Q: What does PBE0-D3(BJ) on r²SCAN+rVV10 geometries give for the reaction Si-O + H2 → Si-H + H-O of one molecule with one Si-O bond in Si27C18O45H54 supercell representing low-k OSG (SiCOH) with 2 terminal methyls per 3 Si (attack on Si bonded to 4 O, cleaving one typical 1.61 Å bond to O that bridges 2 Si at 145°) (remark: the glass is a bond-switching model)?
A: The calculated E_LUMO − E_HOMO at Γ for the starting cell without the molecule is 7.88 eV, the calculated Γ-point band gap of the supercell in the pre-reaction complex is 7.97 eV, the calculated E_g (Γ point, TS) is 7.30 eV and the calculated zone-center band gap of the reacted supercell is 7.91 eV.

Q: What does PBE0-D3(BJ) on r²SCAN+rVV10 geometries give for the reaction Si-CH3 + H2 → Si-H + CH4 of one molecule with one Si-CH3 bond in hydrogenated amorphous silicon carbonitride (SiCN:H) with 39% H (modelled as Si36N22C28H54) (at one 1.87 Å bond picked as typical, with the attacked Si bonded to 1 H and 3 C, and the leaving C to 3 H and 1 Si at angles of 105°, 113° and 114° to the bond) (remark: the glass is a bond-switching model)?
A: The calculated E_LUMO − E_HOMO at Γ for the starting cell without the molecule is 5.46 eV, the calculated Γ-point band gap of the supercell in the pre-reaction complex is 5.49 eV, the calculated E_g (Γ point, TS) is 5.45 eV and the calculated zone-center band gap of the reacted supercell is 5.46 eV.